At the r2SCAN meta-GGA level, an In atom (neighbours O at 2.02, 2.11, 2.13, 2.15 and 2.29 Å; nearest metal Ga at 2.91 Å; 5.43 Å from the defect) at an O vacancy holding one H (charge 0; as H on metal; the missing O was bonded to 1 In and 2 Ga; nearest metals Ga at 1.7 Å, Ga at 1.9 Å, In at 2.4 Å, Ga at 3.4 Å and Zn at 3.5 Å) in amorphous oxide with a metal composition of In:Ga:Zn = 1:4:1 (remark: not checked against measurements; a learned potential made the glass; it may ionize in a larger cell; this method's Ga and In couplings were 30 to 70% too small in two measured radicals; the isotropic part lacks core polarization; this form is never the stable one in HSE06) shows a ¹¹⁵In isotropic hyperfine coupling constant of 228 MHz, a principal hyperfine parameter Aii of ¹¹⁵In (smallest in magnitude) of 225 MHz, a ¹¹⁵In hyperfine coupling tensor principal component (intermediate in magnitude) of 226 MHz and a largest-magnitude eigenvalue of the In-115 hyperfine matrix of 233 MHz.
According to HSE06 on r2SCAN geometries, an In atom (neighbours O at 2.12, 2.16, 2.24 and 2.42 Å; nearest metal Zn at 3.14 Å; 2.63 Å from the defect) with the most spin in its sphere at an O vacancy holding one H (charge 0; as H on metal; the missing O was bonded to 1 In, 1 Ga and 1 Zn; nearest metals Ga at 1.7 Å, Zn at 2.2 Å, In at 2.6 Å, Zn at 3.1 Å and Zn at 3.5 Å) in amorphous InGaZnO4 of low density (5.53 g/cm³) (remark: not checked against measurements; a learned potential made the glass; this method's Ga and In couplings were 30 to 70% too small in two measured radicals; the isotropic part lacks core polarization; this form is never the stable one in HSE06) has a ¹¹⁵In isotropic hyperfine coupling constant of 6658 MHz, a principal hyperfine parameter Aii of ¹¹⁵In (smallest in magnitude) of 6564 MHz, a ¹¹⁵In hyperfine coupling tensor principal component (intermediate in magnitude) of 6573 MHz and a largest-magnitude eigenvalue of the In-115 hyperfine matrix of 6836 MHz.
At the HSE06 on r2SCAN geometries level, an In atom (neighbours O at 2.18, 2.19, 2.20, 2.25 and 2.28 Å; H at 2.06 Å; nearest metal Zn at 2.90 Å; 2.06 Å from the defect) at an O vacancy holding one H (charge 0; as H on metal; the missing O was bonded to 2 In and 2 Zn; nearest metals Zn at 1.9 Å, In at 2.0 Å, In at 2.0 Å, Zn at 2.3 Å and Zn at 3.1 Å) in amorphous oxide with a metal composition of In:Ga:Zn = 5:1:6 (remark: not checked against measurements; a learned potential made the glass; it may ionize in a larger cell; this method's Ga and In couplings were 30 to 70% too small in two measured radicals; the isotropic part lacks core polarization; this form is never the stable one in HSE06) shows a ¹¹⁵In isotropic hyperfine coupling constant of 174 MHz, a principal hyperfine parameter Aii of ¹¹⁵In (smallest in magnitude) of 163 MHz, a ¹¹⁵In hyperfine coupling tensor principal component (intermediate in magnitude) of 164 MHz and a largest-magnitude eigenvalue of the In-115 hyperfine matrix of 195 MHz.
According to HSE06 on r2SCAN geometries, an In atom (neighbours O at 2.14, 2.16, 2.19, 2.24 and 2.46 Å; H at 1.87 Å; nearest metal Zn at 2.97 Å; 1.87 Å from the defect) at an O vacancy holding one H (charge 0; as H on metal; the missing O was bonded to 3 In and 1 Zn; nearest metals Zn at 1.9 Å, In at 2.0 Å, In at 2.3 Å, In at 2.6 Å and Zn at 3.7 Å) in amorphous In-Ga-Zn oxide (In:Ga:Zn = 1:1:2) (remark: not checked against measurements; a learned potential made the glass; it may ionize in a larger cell; this method's Ga and In couplings were 30 to 70% too small in two measured radicals; the isotropic part lacks core polarization; this form is never the stable one in HSE06) has a ¹¹⁵In isotropic hyperfine coupling constant of 1247 MHz, a principal hyperfine parameter Aii of ¹¹⁵In (smallest in magnitude) of 1213 MHz, a ¹¹⁵In hyperfine coupling tensor principal component (intermediate in magnitude) of 1214 MHz and a largest-magnitude eigenvalue of the In-115 hyperfine matrix of 1313 MHz.
At the LAK on r2SCAN geometries level, an In atom (neighbours O at 2.11, 2.14, 2.15, 2.17 and 2.21 Å; nearest metal In at 3.14 Å; 5.03 Å from the defect) at an O vacancy holding one H (charge 0; as H on metal; the missing O was bonded to 1 In and 3 Zn; nearest metals Zn at 2.0 Å, Zn at 2.0 Å, In at 2.2 Å, Zn at 2.8 Å and In at 3.0 Å) in amorphous In-Ga-Zn oxide (In:Ga:Zn = 3:1:1) (remark: not checked against measurements; a learned potential made the glass; it may ionize in a larger cell; the isotropic part lacks core polarization; this form is never the stable one in HSE06) shows a ¹¹⁵In isotropic hyperfine coupling constant of 105 MHz, a principal hyperfine parameter Aii of ¹¹⁵In (smallest in magnitude) of 102 MHz, a ¹¹⁵In hyperfine coupling tensor principal component (intermediate in magnitude) of 102 MHz and a largest-magnitude eigenvalue of the In-115 hyperfine matrix of 112 MHz.
At the HSE06 on r2SCAN geometries level, an In atom (neighbours O at 2.09, 2.14, 2.14, 2.17 and 2.26 Å; nearest metal Ga at 3.07 Å; 6.3 Å from the defect) at an O vacancy holding one H (charge 0; as H on metal; the missing O was bonded to 2 In and 2 Ga; nearest metals Ga at 1.8 Å, In at 2.0 Å, In at 2.3 Å, Ga at 2.5 Å and Ga at 3.7 Å) in amorphous oxide of In and Ga in the atomic ratio 1:2 (remark: not checked against measurements; a learned potential made the glass; it may ionize in a larger cell; this method's Ga and In couplings were 30 to 70% too small in two measured radicals; the isotropic part lacks core polarization; this form is never the stable one in HSE06) shows a ¹¹⁵In isotropic hyperfine coupling constant of 37.9 MHz, a principal hyperfine parameter Aii of ¹¹⁵In (smallest in magnitude) of 37.0 MHz, a ¹¹⁵In hyperfine coupling tensor principal component (intermediate in magnitude) of 37.4 MHz and a largest-magnitude eigenvalue of the In-115 hyperfine matrix of 39.1 MHz.
At the LAK on r2SCAN geometries level, an In atom (neighbours O at 2.08, 2.11, 2.15, 2.17 and 2.20 Å; nearest metal Zn at 3.12 Å; 2.37 Å from the defect) at an O vacancy with one H 3.1 Å away (charge 0; as H on metal; the missing O was bonded to 1 In, 1 Ga and 2 Zn; the metals nearest to the vacant site are Zn at 1.9 Å, In at 2.2 Å, In at 2.4 Å, Ga at 2.7 Å and Ga at 3.4 Å) in amorphous oxide with a metal composition of In:Ga:Zn = 4:2:3 (remark: not checked against measurements; a learned potential made the glass; it may ionize in a larger cell; the isotropic part lacks core polarization; this form is never the stable one in HSE06) shows a ¹¹⁵In isotropic hyperfine coupling constant of 143 MHz, a principal hyperfine parameter Aii of ¹¹⁵In (smallest in magnitude) of 140 MHz, a ¹¹⁵In hyperfine coupling tensor principal component (intermediate in magnitude) of 141 MHz and a largest-magnitude eigenvalue of the In-115 hyperfine matrix of 149 MHz.